Computed values

Ag3SbO4 (P-43n), +1% [110] uniaxial strain | PBEsol | DOS within ~0.4 eV of E_F 0.400 states/eV per atom | strain energy E_s 0.120 meV per atom | uniaxial tensile stress (negative in compression) 0.259 GPa
CsCl-type MgSc | r2SCAN | DOS within ~0.4 eV of E_F 0.998 states/eV per atom | Hill-averaged shear modulus G_H 33.05 GPa | Hill Young's modulus E_H 81.97 GPa | elastic tensor component C11 70.18 GPa | elastic tensor component C12 43.72 GPa | elastic tensor component C44 59.94 GPa
Rb2In2PbSn (P4mm) | PBEsol (remark: doubtful) | DOS within ~0.4 eV of E_F 0.273 states/eV per atom
Sc2ZrIn (P4/mmm) | MS-B86bl | DOS within ~0.4 eV of E_F 0.924 states/eV per atom
CaPdAu4 (Amm2) | HSE06 | DOS within ~0.4 eV of E_F 0.237 states/eV per atom
Sr2Mg2Ag4Al3In (Cm) | HSE06 | DOS within ~0.4 eV of E_F 0.344 states/eV per atom | mixing energy relative to SrMgAg2In2 and SrMgAg2Al2 in the P-3m1 structure 3.172 meV per atom
NiPt2Te6 (R-3) | rMS-RPBEl | DOS within ~0.4 eV of E_F 0.442 states/eV per atom | mixing energy relative to PtTe2 and NiTe2 in the P-3m1 structure 5.979 meV per atom
La2Y2PSbBi2 (P2/m) | PBEsol | DOS within ~0.4 eV of E_F 0.235 states/eV per atom | highest Gamma-point phonon wavenumber of the calculated cell 225.3 cm^-1 | mixing energy relative to La4PSbBi2 and Y4PSbBi2 in the P2/m structure 20.32 meV per atom
RuSn2 (I4/mcm) | LDA | DOS within ~0.4 eV of E_F 0.665 states/eV per atom
zirconium monotelluride (ZrTe) (P-6m2) | r2SCAN | DOS within ~0.4 eV of E_F 0.234 states/eV per atom
V8SeS3 (I4mm) | HSE06+D3(BJ) | DOS within ~0.4 eV of E_F 0.393 states/eV per atom | mixing energy relative to V2S and V2Se in the P4/nmm structure 4.789 meV per atom
Ti2S3Se (P-3m1) | LDA | DOS within ~0.4 eV of E_F 0.303 states/eV per atom
TaNbPt2Pd8 (C2/m) | r2SCAN+rVV10 | DOS within ~0.4 eV of E_F 0.599 states/eV per atom | mixing energy relative to NbPtPd4 and TaPtPd4 in the Cmmm structure 0.068 meV per atom
MgScCu4 (F-43m) | r2SCAN | DOS within ~0.4 eV of E_F 0.479 states/eV per atom
silver (Ag) (Fm-3m) | optB86b-vdW | DOS within ~0.4 eV of E_F 0.266 states/eV per atom | ħω_p (directional average) 9.155 eV | direction-averaged ρλ 8.453 10⁻¹⁶ Ω m² [observed: plasma energy 9.12 eV (Drude model)]
Au3In (Pm-3m) | r2SCAN-L | DOS within ~0.4 eV of E_F 0.335 states/eV per atom
Y6PdPtAg4 (I4/mmm) | PBEsol | DOS within ~0.4 eV of E_F 0.741 states/eV per atom | Hill-averaged shear modulus G_H 32.53 GPa | Hill Young's modulus E_H 86.64 GPa | highest Gamma-point phonon wavenumber of the calculated cell 171.5 cm^-1 | mixing energy relative to Y3PdAg2 and Y3PtAg2 in the P4/mmm structure -2.436 meV per atom | Voigt-Reuss-Hill Poisson ratio ν_VRH 0.332
AlSnSeS (Ima2) | LDA | DOS within ~0.4 eV of E_F 0.297 states/eV per atom
PtAlSn (F-43m) | r2SCAN-L (remark: doubtful) | DOS within ~0.4 eV of E_F 0.380 states/eV per atom
Ge2SSeTe2 (P3m1) | LDA+SOC | DOS within ~0.4 eV of E_F 0.517 states/eV per atom
InVSe2 (P-6m2) | LDA | DOS within ~0.4 eV of E_F 0.501 states/eV per atom
BaSrMg4Ag6 (P6/mmm), (10-10) biaxial strain, ε = +4.5% | r2SCAN | DOS within ~0.4 eV of E_F 0.451 states/eV per atom | average in-plane stress (tensile positive) 3.498 GPa
Pb3SiCl2 (C2/m) | r2SCAN | DOS within ~0.4 eV of E_F 0.166 states/eV per atom | highest Gamma-point phonon wavenumber of the calculated cell 304.5 cm^-1
Ta2Au3 (Fmmm) | TASK | DOS within ~0.4 eV of E_F 0.552 states/eV per atom